Calculated properties

Task: estimate the r2SCAN, for the best-conducting or the mean polarisation result for In8Sn2O15 in C2/c (wavelength: 633, thickness: 10).
Answer: Epl of the lowest plasmon mode (best-conducting or average polarization) 1.68 eV and interband onset energy (interband ε₂ = 1, best-conducting or average polarisation) 4.73 eV

Q: What does r2SCAN+rVV10 give for ZnAlNOF6 in Pnma?
A: The density ρ is 3.37 g/cm^3, the decomposition energy (negative if stable) is -9 meV per atom and the cohesive energy of the solid is 4.35 eV atom⁻¹.

Q: What does r²SCAN give for MoRuB4 (10-11) in P-6m2?
A: The surface energy is 2.86 J m-2.

Task: estimate the the Bethe-Salpeter equation (on r2SCAN's bands, from G0W0's gap), with any spin-orbit correction result for Na2MgNb4O8 in R-3m (gap: G0W0).
Answer: lowest bright exciton energy (incl. any SOC shift) 2.33 eV

Q: What does r²SCAN give for K2AuAl3Te6 in C2/c?
A: The magnetic moment per atom is 0.00 Bohr magnetons per atom.

Task: estimate the r²SCAN result for Sr6V5MoO18 in P-3m1 (wavelength: 633, thickness: 10).
Answer: colour coordinate a* 8, b* -20, C* (CIE L*C*h) 22, α_sol (flat surface) 61 %, visible light transmission (VLT) at 10 nm film thickness 94 % and ⟨σ_abs⟩/V over the 400–700 nm band for a small sphere in H₂O 6.1 μm² per μm³

Task: estimate the r2SCAN+rVV10 result for Na3Sc3Zr2O6N2 in R-3m.
Answer: formation energy per atom -2.81 eV atom⁻¹

Q: What does r2SCAN+rVV10 give for LiMg4Pd4GeSb3 in R3m?
A: The resistivity × mean free path (ρλ) is 17.1 10⁻¹⁶ Ω m², the best-axis ρλ product is 16.9 10⁻¹⁶ Ω m², the resistivity × electron MFP, worst axis is 17.2 10⁻¹⁶ Ω m² and the degree of current spin polarization (negative when minority-spin dominated) is 0.00 %.